| compound | symmetry | case | theory | remark | result |
|---|---|---|---|---|---|
| CHCCHC on Ni(111) | - | - | rev-vdW-DF2 | - | net Bader charge on the adsorbate -0.92 e; work function change on adsorption (one adsorbate per 0.85 nm²) -0.57 eV; highest harmonic wavenumber of the adsorbate 3033 cm-1 |
| CH<sub>2</sub>CH* + O* -> C<sub>2</sub>H<sub>2</sub>* + OH* on Ru (0001) | - | - | RPBE//rev-vdW-DF2 | not checked against measurements | reaction energy (each species adsorbed separately) 0.23 eV |
| elementary step Rh(CH<sub>2</sub>CHCH<sub>2</sub>)<sub>3</sub>* → Rh(CH<sub>2</sub>CHCH<sub>2</sub>)<sub>2</sub>* + CH<sub>2</sub>CHCH<sub>2</sub>* on Rh(111) at an H precoverage of 12.7 nm⁻² | - | periodic surface cell of 1.57 square nanometres | rev-vdW-DF2 | DFT didn't follow the whole path | Rh-C distance in the transition state (breaking bond) 2.80 Å; magnitude of the transition state's imaginary frequency (rigid slab) 61 cm-1; net Bader charge on the adsorbate in the transition state 0.37 e; zero-point correction to the forward barrier -0.04 eV |
| amorphous InGaZnO_x (In/Ga/Zn molar ratio 1/1/4) | - | O atom (bonded to 3 Zn; 3.50 Å from the defect) at an O vacancy holding one H (charge -1; as H on metal; the missing O was bonded to 4 Zn; nearest metals Zn at 1.1 Å, Zn at 1.6 Å, Zn at 2.2 Å, Zn at 3.2 Å and Zn at 3.3 Å) | HSE06 on r²SCAN geometries | such values missed their lab check; a learned potential made the glass; metals trap two of the electrons, and in HSE06 such forms are almost never as stable as charge +1; includes a lasting rearrangement of the glass | quadrupole coupling C_Q of ¹⁷O 4.36 MHz |
| gaseous RhF(OH) | - | name: fluoro(hydroxo)rhodium | ωB97X-D3(BJ) | - | zero-point energy 0.376 eV |
| NiSi2 | - | A step (close-packed, with a square microfacet) on the (111) surface, fluorite structure, unreconstructed, terrace ending in a whole Si-Ni-Si layer, one layer high, from the vicinal (223) surface with terraces 15.4 Å wide, lowest-energy edge termination in PBEsol at midway chemical potentials, whose least coordinated atom is Si with 5 neighbours, stoichiometric, for the Ni atom with 5 neighbours within 2.80 Å | DFT (PBEsol) | - | outward displacement from the bulk site (normal to the vicinal surface) -0.19 Å; mean change in its bond lengths from the bulk -3.2 %; centre of its occupied d states (relative to the Fermi level) -2.53 eV |
| RuSi | Pm-3m | unsupported 0.42-nm-thick nanosheet with (111) faces, made, thickness 5 atomic layers, two Si-terminated surfaces, T = 300 K, I ∥ [1-21] | PBEsol + non-self-consistent spin-orbit coupling on rescaled r²SCAN geometries | not checked against measurements | ballistic conductance per width 4.87 G₀/nm; ballistic conductance per cross-sectional area 0.898 ×10¹⁵ S/m²; ratio to the bulk's ballistic conductance per area 2.07; ratio to the bulk's conductivity (at the same constant relaxation time) 1.30 |
| Gd-doped polar orthorhombic Hf<sub>0.5</sub>Zr<sub>0.5</sub>O<sub>2</sub> (Pca2₁) with Gd on 6.25% of cation sites and charge-compensating vacancies on 1.56% of O sites | - | film orientation (111), biaxial strain -1%, one Hf<sub>15</sub>Zr<sub>15</sub>Gd<sub>2</sub>O<sub>63</sub> SQS, switching path: uniform, polar ↔ spacer layer swap | HSE06 on r²SCAN+rVV10 geometries | 4f levels left out | calculated band gap (at the transition state) 5.15 eV |
| hcp Ru(0001) / 3 atomic planes of O-terminated rutile RuO2(100) / hcp Ru(0001) junction | - | listed bottom to top, 12:5:12 surface-cell match, strain ≤ 3%, close-packed rows parallel | PBEsol + Landauer transport | the same calculation in r2SCAN missed its lab check on sharp joins of pure metals; an idealized interface; a layer is distorted or partly rebuilt; a lower structure may exist | specific resistance 1.05 fΩ m²; mean electron reflection probability 64.2 %; Landauer conductance per area 0.6095 ×10¹⁵ S/m² |
| gaseous ZrF4(NH3)⁺ | - | doublet, in loosely held pieces, cation of: amminetetrafluorozirconium | ωB97X-D3(BJ) | - | shortest Zr-F distance 1.877 Å; Zr-N distance 4.575 Å |
| aqueous cleavage of the Si-O bond of SiH-O at a corner of the cage Si4O6, whose other corners bear H (a cluster model of hydrogen silsesquioxane) by water (helped by H3PO4) | - | 3 additional explicit water molecules, 1 M etchant, associative pathway, not the lowest path found | PBE0-D3(BJ)/SMD//B3LYP-D4 | this method missed its lab check | Gibbs energy barrier at 25 °C (largest rise from the reactants or any minimum reached first) 47.2 kJ/mol |
| gas-phase reaction WI2 → WI + I | - | - | PBE0-D3(BJ) | - | bond dissociation enthalpy at 298 K 302.3 kJ/mol; reaction entropy at 298 K and 1 bar 111 J/(mol K) |
| amorphous InGaZnO_x (In/Ga/Zn molar ratio 4/2/3) | - | O atom (bonded to 1 In and 2 Ga at 1.84 to 2.10 Å), pristine, quenched model 5 | r2SCAN meta-GGA | such values missed their lab check; a learned potential made the glass | quadrupole coupling C_Q of ¹⁷O 4.92 MHz; field-gradient asymmetry η 0.20 |
| β-Si3N4 | P63/m | O on N's site, on the N site with 3 Si neighbours at a mean 1.73 Å, net spin 0 μB at charge +1 and 1 μB at charge 0 | r2SCAN meta-GGA | one charge is never the lowest (negative U) | mass-weighted displacement ΔQ between the charge states (+1/0) 6.09 amu^½ Å; largest displacement of an atom between the charge states (+1/0) 1.09 Å |
| amorphous gallium-zinc oxide (1:2 Ga:Zn) | - | Ga atom (bonded to 4 O at 1.81 to 1.87 Å), pristine, quenched model 1 | LAK on r²SCAN geometries | such values missed their lab check; a learned potential made the glass | quadrupole coupling C_Q of ⁷¹Ga -9.7 MHz |
| HfRhGe | P-62m | structure optimized with r2SCAN | r2SCAN meta-GGA | - | product ρλ of resistivity and mean free path (constant mean free path, along a) 24.4 ×10⁻¹⁶ Ω m²; product ρλ of resistivity and mean free path (constant mean free path, along c) 13.4 ×10⁻¹⁶ Ω m²; product ρλ of resistivity and mean free path (constant mean free path, from the conductivity's mean over directions) 19.2 ×10⁻¹⁶ Ω m² |
| the gas-phase reaction cyclo[CH(SiCl3)CHCHCHCH] → cyclo[C(SiCl2)CHCHCHCH] + HCl | - | - | ωB97M-V//PBE0-D3(BJ) | not checked against measurements | reaction enthalpy at 298 K 303.1 kJ/mol |
| a-InGaZnO<sub>4</sub> (cooling rate 3 K/ps) | - | In atom (bonded to 5 O at 2.13 to 2.19 Å), pristine, quenched model 7 | r²SCAN with semicore states | such values missed their lab check, which had only other elements; a learned potential made the glass; the sign means little, as η is near 1 | quadrupole coupling C_Q of ¹¹⁵In 115 MHz |
| BaSnO<sub>3</sub> in its perovskite form | - | film orientation: (001), biaxial strain: -3%, SG: I4/mcm | r²SCAN+rVV10 | not checked against measurements | effective coordination number of Sn 5.9; largest displacement of Sn from its ideal site 0.00 Å; largest displacement of O from its ideal site 0.18 Å |
| CpH adsorbed on bare Cu(111) | - | 1.14 intact molecules per nm² | r²SCAN+rVV10 in VASP | this method missed its lab check | adsorption energy (negative if bound) -0.94 eV |
| amorphous InGaZnO_x (In/Ga/Zn molar ratio 4/1/1) | - | Ga atom (bonded to 6 O at 1.91 to 2.13 Å), pristine, quenched model 4 | r2SCAN meta-GGA | such values missed their lab check; a learned potential made the glass | quadrupole coupling C_Q of ⁷¹Ga 11.0 MHz; field-gradient asymmetry η 0.64 |
| gaseous Cr(CO)4 | - | - | ωB97M-V//PBE0-D3(BJ) | - | ground-state spin multiplicity 1 |
| fourth transition state in the aqueous cleavage of the Si-N bond of Si(NH2)2F-NHSiH3 (a cluster model of silicon nitride) by F⁻ | - | 2 further explicit waters, etchant at 1 mol/L, associative path; at this point: H transfer | B3LYP-D4/C-PCM | - | Si-N distance (bond to the leaving group) 1.963 Å; magnitude of the imaginary frequency 955 cm-1 |
| Rh self-diffusion along the coincidence interface of Rh(111) with O-terminated α-quartz SiO2(0001) | - | 13:4 surface unit cells, twist angle 13.9°, in-plane strain in SiO<sub>2</sub> of -1.5% and -1.5% | r2SCAN meta-GGA | this method missed its lab check; an idealized interface; metastable, as the host can rebuild around the defect | activation energy in the easiest direction minus the bulk's -1.57 eV |